Computed values

formula & symmetry & case & theory & ionization potential (IP) [eV] \\
\hline
LaAgF$_{4}$ (lanthanum silver fluoride) & P4/mmm & (101) facet, 13.2 Å thick film & r²SCAN+D3(BJ) & 6.2 \\